| formula | system | theory | remark | result |
|---|---|---|---|---|
| Ba(110) on Y2SiO5(001) (X2 oxyorthosilicate structure) | - | r2SCAN+rVV10 with HSE06 band edges | - | n-type Schottky barrier 1.75 eV |
| TaN–GaSb(110) interface | - | r2SCAN with HSE06 band edges | this method failed a lab check: a barrier's change between two contacts on one III–V crystal; this method failed a lab check: a barrier's change between two nitrides or other such compounds on Si or Ge | n-type Schottky barrier 0.50 eV; p-type Schottky barrier 0.04 eV |
| scheelite-type CaWO4(112) covered by W(110) | - | r2SCAN+rVV10 with HSE06 band edges | the interface didn't stay intact | n-type Schottky barrier 1.41 eV |
| substitutional Ni on the Ti site at the TiC(111)/4H-SiC(0001) interface | 3.05 × 10¹⁴ atoms per square centimeter | r²SCAN | the cell has a built-in field; a lone dopant may differ; an idealized interface; this method failed its lab check on Si and Ge | barrier height for electrons (ΦB,n) 0.89 eV; p-type Schottky barrier height 1.71 eV |